wurtzite AlN with Yb on 16.7% of the cation sites, stress-free, one quasi-random Al40Yb8N48 cell, lowest unconstrained path found for polarization reversal in 48 formula units / DFT (r2SCAN) (remark: not checked against measurements) / barrier height for polarization switching: 71.8 meV per formula unit
Ba-doped polar orthorhombic Hf0.5Zr0.5O2 (Pca2₁) with Ba on 6.25% of cation sites and charge-compensating vacancies on 3.12% of O sites, zero stress, one Hf15Zr15Ba2O62 SQS supercell, best unconstrained minimum-energy path found for switching 32 f.u. / HSE06 on r²SCAN+rVV10 geometries (remark: not checked against measurements; the path passes a structure below both polar states) / barrier height for polarization switching: 33.1 meV per formula unit
Mg-doped polar orthorhombic HfO2 (Pca2₁) with Mg on 3.12% of cation sites and charge-compensating vacancies on 1.56% of O sites, +3% biaxially strained (001) film, disorder represented by a single Hf31MgO63 SQS, concerted polarization flip via Pbcm as the oxygens pass between cations from one side of their plane to the other / r²SCAN+rVV10 (remark: not checked against measurements) / barrier height for polarization switching: 169.3 meV per formula unit / energy of the polarization-reversed state with respect to the starting state, for a fixed dopant arrangement: 0.0 meV per formula unit / switched charge density along c divided by two (Ps): 72.8 μC/cm2
polar o-phase ZrO2 with Ce replacing 12.5% of the cations plane by plane, in adjacent cation planes normal to its b axis, stress-free conditions, Zr28Ce4O64 computational cell, 32 formula units reversing polarization by the lowest-barrier unconstrained path located / r²SCAN+rVV10 (remark: not checked against measurements) / barrier height for polarization switching: 17.6 meV per formula unit